| formula | space group | system | functional | remark | result |
|---|---|---|---|---|---|
| adatom of W on free-standing monolayer WS2 (2H) under 2% biaxial compression | - | - | dielectric-dependent range-separated hybrid r²SCAN | - | stable charge state at midgap Fermi level 0.00 e; most positive stable charge state 1 e; smallest stable q (signed) -1 e |
| one antimony atom on an unsupported 1T-HfSe2 monolayer with two selenium vacancies, one on each side, at the closest possible distance | - | at its landing site | r²SCAN+rVV10 | the spin state depends on the k-mesh | Hirshfeld atomic spin moment, Sb 0.00 μB; total magnetisation 1 μB |
| carbon | #227 | Zn(C), charge -2, defect conc. 1E20 cm-3, w/o free-carrier scattering | PBEsol (partly with r²SCAN force constants) + T-matrix and Boltzmann transport | the same calculation in r2SCAN missed its lab check on dopants that give free carriers; from a small supercell, whose images affect the defect strongly | κ_ph at T = 200 K 948 W/m·K; κ_ph at T = 400 K 491 W/m·K; κ_ph at T = 600 K 418 W/m·K |
| amorphous phase of In-Ga-Zn-O with 5:1:6 cation stoichiometry | - | O atom (neighbours Ga at 1.81 Å (which has 3 O), Zn at 2.01 Å (5 O), Zn at 2.03 Å (4 O), Zn at 2.42 Å (5 O); 2.6 Å from the defect) at an O vacancy (charge +1; the missing O was bonded to 2 In and 1 Ga; nearest metals Ga at 1.6 Å, In at 2.0 Å, Zn at 3.2 Å, Zn at 3.3 Å and In at 3.3 Å) | LAK on r²SCAN geometries | a learned potential made the glass; this form is never the stable one in HSE06 | s-orbital spin population in the atom's PAW sphere 0.003 electrons; p-orbital spin population in the atom's PAW sphere 0.060 electrons |
| reaction Co(Cp)* → Co(cyclo[CCHCHCHCH])* + H* on Si-terminated CoSi2(111) precovered with 2.0 Co(Cp) per nm² | - | A = 1.49 nm² | harmonic transition-state theory on rev-vdW-DF2 | this method missed its lab check on clean surfaces' barriers; only an estimate, as no saddle converged | lg(k_fwd/s⁻¹) at 200 °C -5.0; lg(k_fwd/s⁻¹) at 300 °C -1.9; lg(k_fwd/s⁻¹) at 400 °C 0.4; log10 of the backward rate constant in site⁻¹ s⁻¹ at 300 °C and unit coverages 1.5 |
| aqueous reaction of water with Si(OH)3-N(SiH3)2 (a model cluster for silicon nitride) that breaks the Si–N bond with the help of H2PO4⁻ | - | plus 3 explicit H2O, etchant conc. 1 M, proceeding associatively | ωB97M-V/SMD//B3LYP-D4 | this method missed its lab check | ΔG of the reactant complex vs. separated reactants (25 °C) 5.8 kJ mol⁻¹; ΔG of TS1 for Si-O bond formation at 25 °C with respect to the separate reactants 82.3 kJ mol⁻¹; ΔG(INT) vs. separated reactants (adduct, 25 °C) 70.1 kJ mol⁻¹; relative free energy of the product complex (PC) at 25 °C, with the sum of the isolated reactants set to zero -20.5 kJ mol⁻¹ |
| MoCl5 adsorbate on a hydroxylated TiO2(001) anatase surface with a terminal OH coverage of 4.7 per nm² | - | adsorbed as the whole molecule, 0.78 per square nanometre | rev-vdW-DF2//r²SCAN+rVV10 | not checked against measurements; the real surface's reconstruction is left out | energy of adsorption, negative when adsorption is favorable -1.12 eV |
| a-SiO2 with an OH site density of 4.1 sites/nm² | - | tetrakis(dimethylamido)hafnium adsorbed on a full inhibitor layer of acetic acid (bound by AcOH + OH* → C2H3O2* + H2O; 3.4 per nm²), less one molecule per cell,, supercell area of 1.45 nm² | HSE06-D3(BJ)//r²SCAN+rVV10 | not checked against measurements; one patch of a glass that a learned potential made; the slab has a lower form | molecular adsorption energy (negative if bound) -0.89 eV |
| O-site N in amorphous In-Zn mixed oxide ([In]:[Zn] = 1:3) | - | O site originally coordinated by three Zn at 1.96, 1.96 and 1.99 Å and one In at 2.18 Å | HISS | a learned potential made the glass; not checked against measurements, and a related check on crystals missed; one site in one model; may include the glass's own relaxation | (+/-) defect level below the bottom of the conduction band 1.06 eV; (+/-) defect level above the top of the valence band 1.75 eV |
| hydroxylated (-111) surface of monoclinic ZrO2, with 4.5 bridging OH groups per nm² | - | reaction C6H11O* + H* → C6H12O at a full inhibitor layer of 3-hexyne (bound by hexyne + H* → C6H11*; 3.0 per nm²), supercell area of 1.33 nm² | r²SCAN+rVV10 | this method missed its lab check on layers' densities and losses | activation energy E_a 1.27 eV; reaction energy ΔE, products in the adsorbed state 1.13 eV; reaction energy after desorption of the gaseous product 2.34 eV; reaction energy for desorption of the gaseous product 1.21 eV |
| a layer of atomic O on the Si-terminated tetragonal MoSi2(112) surface | - | 4.8 O atoms/nm² | rev-vdW-DF2 | this method missed its lab check on pure metals | mean adsorption energy per O atom (O taken from gaseous H2O minus H2, negative if exothermic) -1.07 eV |
| clean Al(111) | - | C atom (bonded to 3 H and Si; one of 3 alike) of intact adsorbed SiMe3(NMe2), surface concentration Γ = 0.91 nm⁻² | r²SCAN+rVV10 | - | bond distance R(C–H) 1.09 Å; bond distance R(C–Si) 1.86 Å; perpendicular height above the outermost heavy atom of the adsorbate-free substrate 3.8 Å |